Calculated properties

HSE06-D3(BJ)//r2SCAN+rVV10 predicts that HfCl4 adsorbed on a full inhibitor layer of phenylphosphonic acid (bound by PhPO3H2 + OH* → PC6H5O3* + H* + H2O; 3.3 per nm²) on amorphous HfO2 with 6.7 OH per nm² (1.19 nm² cell) (remark: not checked against measurements; includes a rearrangement of the surface; it binds more strongly between the inhibitors; one patch of a glass that a learned potential made) has a molecular adsorption energy (negative if bound) of -1.22 eV.
transition-state theory on optB88-vdW//r2SCAN+rVV10 gives HfCl4 adsorbed on a full inhibitor layer of acetic acid (bound by AcOH → C2H3O2* + ½ H2; 6.7 per nm²) on clean Cu(111) surface (in-plane cell area 1.48 nm², pressure of the gas 10 Pa) (remark: not checked against measurements; the inhibitors move aside, over an unknown barrier; with estimated vibrations) a log10 of the equilibrium fractional coverage by the intact molecule, ignoring reactions (250 °C) of -4.2.
optB88-vdW//r2SCAN+rVV10 predicts that HfCl4 adsorbed on a full inhibitor layer of (tert-butyl)(dimethylamino)dimethylsilane (bound by SiMe2(tBu)(NMe2) + H* → SiC6H15* + C2H7N; 2.1 per nm²) on amorphous SiO2 with 4.1 OH/nm² (simulation cell cross-section 1.45 nm²) (remark: not checked against measurements; one patch of a glass that a learned potential made; the slab has a lower form) has a molecular adsorption energy (negative if bound) of -0.86 eV.
transition-state theory on optB88-vdW//r2SCAN+rVV10 predicts that H2 adsorbed on a full inhibitor layer of 1,2,4-triazole (bound by triazole → C2H2N3* + ½ H2; 5.6 per nm²) on TiN(100) (clean surface) (in-plane cell area 1.78 nm², pressure of the gas 10 Pa) (remark: r2SCAN+rVV10 missed its lab check on layers' densities and losses) has a log10 of the equilibrium fractional coverage by the intact molecule, ignoring reactions (250 °C) of -7.7.